{"formula": "otherwise H-passivated (110) surface of Si", "case": "band of the Si-H stretch of SiH bonded to three Si (3 modes per cell) at the reacting site before the step Cl* + H* → HCl(g) (at two bonded surface atoms (Si-Cl and Si-H)), 1.3 nm² supercell", "xc": "DFT-PBEsol", "harmonic freq. (intensity-weighted avg.) [cm-1]": 2098}
{"formula": "α-cristobalite SiO2(101) with 4.9 single silanols per nm²", "case": "band of the Si-O stretch of OH bonded to Si (mixed with the motion of the slab's own bonds; the higher in wavenumber of 2 such; one mode per cell) at the reacting site after the step O-H* + Hf(MeCp)2Me(OMe) → O-Hf(MeCp)2(OMe)* + CH4, 1.6 nm² cell", "xc": "r2SCAN+rVV10", "remark": "such values missed their lab check in r2SCAN+rVV10; the product may have lower forms", "ν̃_harm [cm-1]": 998, "harmonic band position after H → D exchange [cm-1]": 967}
{"formula": "gaseous Ni(OH)⁻", "case": "triplet, anion of: hydroxonickel", "xc": "ωB97X-D3(BJ)", "remark": "a ground state's spin is unsure", "harmonic vibrational frequency of mode 1 of 3 (ascending order) [cm-1]": 495, "harmonic vibrational frequency of mode 2 of 3 (ascending order) [cm-1]": 637, "harmonic vibrational frequency of mode 3 of 3 (ascending order) [cm-1]": 3835}
{"formula": "β-trisilicon tetranitride", "case": "P-P pair (P(Si)–P(Si)), charge -2, C1 symmetry, local vibrational mode: the 4th highest of 4 found about its light atoms, in a phonon gap", "xc": "DFT (r2SCAN)", "remark": "its lab check passed, but had no case like this; further local modes may be missing", "ν_harm [cm-1]": 795}
{"formula": "hydroxylated α-Al2O3(0001) (15.3 bridging OH/nm²)", "case": "band of the O-H stretch of OH bonded to two Al (mixed with the O-H stretch of weakly hydrogen-bonded OH bonded to two Al; one mode per cell) at the reacting site after the step O-H* + SiH2Cl2 → O-SiH2Cl* + HCl, 1.4 nm² supercell", "xc": "DFT-PBEsol", "remark": "such values missed their lab check in r2SCAN+rVV10; the product may have lower forms", "ν̃_harm [cm-1]": 3621}
{"formula": "bare AlN(10-10)", "case": "band of the antisymmetric C-H stretch of CH3 bonded to Si (the lower in wavenumber of 2 such; 2 modes per cell) at the reacting site after the step SiMe3(NMe2) → SiMe3* + NMe2*, 0.9 nm² supercell", "xc": "DFT-PBEsol", "remark": "the product may have lower forms", "harmonic freq. (intensity-weighted avg.) [cm-1]": 3019}
{"formula": "hydroxyl-terminated monoclinic HfO2(-111) with 2.3 terminal and 2.3 bridged OH per nm²", "case": "band of the wag of CH2 bonded to C and S (mixed with the rock of CH3 bonded to C; one mode per cell) at the reacting site after the step OH* + EtSH → SEt* + H2O, 1.3 nm² supercell", "xc": "rev-vdW-DF2", "remark": "such values missed their lab check in r2SCAN+rVV10; the product may have lower forms", "ν̃_harm [cm-1]": 1237}
{"formula": "gallium mononitride", "case": "B-Zn pair (B(Ga)–Zn(Ga)), charge -1, C1 symmetry, local vibrational mode: the highest of 8", "xc": "DFT (r2SCAN)", "ν_harm [cm-1]": 796, "harmonic vibrational frequency with the defect's ¹¹B replaced by ¹⁰B [cm-1]": 817, "harmonic frequency ω with nitrogen-15 substituted for one nitrogen-14 atom at a distance of 1.60 Å from the defect's boron [cm-1]": 793}
{"formula": "cubic diindium trioxide", "case": "Al-C pair (Al(In)–C(O)), charge +4, C1 symmetry, local vibrational mode: the 2nd highest of 7 found about its light atoms, mainly a stretch of O-C", "xc": "HSE06 at r2SCAN's lattice", "remark": "its lab check passed, but had no case like this; further local modes may be missing", "ν_harm [cm-1]": 1440}
{"formula": "otherwise H-passivated (110) surface of Ge", "case": "band of the rock of SiH2 bonded to C and Ge (mixed with the rock of CH3 bonded to Si; one mode per cell) at the reacting site after the step SiH3CH3(g) → SiH2CH3* + H* (at two bonded surface atoms (bare Ge and bare Ge)), 1.4 nm² supercell", "xc": "r2SCAN+rVV10", "remark": "the product may have lower forms", "ν̃_harm [cm-1]": 454, "harmonic band position after H → D exchange [cm-1]": 337}
{"formula": "cubic Y2O3", "sg": "Ia-3", "case": "interstitial H, charge -1, C3 symmetry, local vibrational mode: the highest of 2, 2-fold degenerate", "xc": "PBEsol at r2SCAN's lattice", "ν_harm [cm-1]": 1086}
{"formula": "β-Ga2O3", "sg": "C2/m", "case": "Be on Ga's site next to interstitial H, charge 0, at a 4-fold site of Ga, Cs symmetry, local vibrational mode: the 3rd highest of 3", "xc": "DFT (r2SCAN)", "remark": "its lab check passed, but had no case like this; may lie within the host's longitudinal optical band", "ν_harm [cm-1]": 857}
{"formula": "ordered Hf0.5Zr0.5O2", "sg": "Pc", "case": "H-O pair (H(i)–O(i)), polar orthorhombic phase, Hf and Zr in alternate (001) planes, charge -3, C1 symmetry, local vibrational mode: the 3rd highest of 4", "xc": "HSE06 at r2SCAN's lattice", "harmonic frequency calculated in the 96-atom host supercell with one k-point [cm-1]": 1011}
{"formula": "hydroxylated m-ZrO2(-111) with 4.5 bridging OH/nm²", "case": "band of the O-H stretch of OH bonded to two Zr (4 modes per cell) at the reacting site before the step O-H* + MoO2Cl2 → O-MoO2Cl* + HCl, 1.3 nm² supercell", "xc": "DFT-PBEsol", "remark": "such values missed their lab check in r2SCAN+rVV10", "harmonic freq. (intensity-weighted avg.) [cm-1]": 3661}
{"formula": "zinc-blende ZnS(110), with one H2S for each top Zn, a third of them split into SH and H", "case": "band of the S-H stretch of SH bonded to Zn (mixed with the S-H stretch of SH2 bonded to Zn; the higher in wavenumber of 2 such; one mode per cell), 1.2 nm² cell", "xc": "r2SCAN+rVV10", "ν̃_harm [cm-1]": 2644, "Morse-corrected vibrational frequency [cm-1]": 2538, "harmonic band position after H → D exchange [cm-1]": 1898}